formula, case, functional, remark, formation energy at charge -1 [eV]
Cl_i in amorphous InGaZnO4 generated with a cooling rate of 3 K/ps, "at a site where it relaxes in charge state -1 to a chloride ion with one Cl–Zn bond of 2.56 Å and two Cl–In bonds of 2.62 and 3.00 Å, Fermi level at the CBM, relative to ½Cl2", DFT-HSE06, a learned potential made the glass; not checked against measurements; one site in one model, -0.48